First-principles data

crystal  system  functional  remark  E_TS relative to neutral DB + HCl(g) [eV]
threefold-coordinated Si atom bonded to two Ge and one Si close to the interface between a HfO₂/SiO₂ bilayer and Si₀.₇₅Ge₀.₂₅(001) epitaxially strained to Si  0.6 Å into the Si0.75Ge0.25 from interface 4, the lower (001) face of Si0.75Ge0.25 against SiO2, total charge 0, reaction: Si• + HCl → Si-Cl + H  HISS  one path at one site in one model; a route with other bond changes is lower; the released atom ends up bonded, not free; not checked against measurements  2.02
Si dangling bond with two N and one O back bonds near the Si(001)/Si₂N₂O interface  3.5 Å into the amorphous Si2N2O from interface 1, total charge 0, reaction: Si• + HCl → Si-Cl + H  HISS  one path at one site in one model; an end point may not be fully relaxed; more than one step, with one saddle converged; not checked against measurements  1.44
threefold-coordinated Ga atom with one dangling bond and three N neighbours, near the interface between SiO₂ and the polar faces of Al₀.₂₅Ga₀.₇₅N  0.6 Å into the Al0.25Ga0.75N from interface 1, the metal face, (0001), of Al0.25Ga0.75N against SiO2, total charge 0, reaction: Ga• + HCl → Ga-Cl + H  DFT-r2SCAN  one path at one site in one model; the released atom ends up bonded, not free; an end point may not be fully relaxed; may include a change elsewhere in the stack; more than one step, with one saddle converged; not checked against measurements  0.68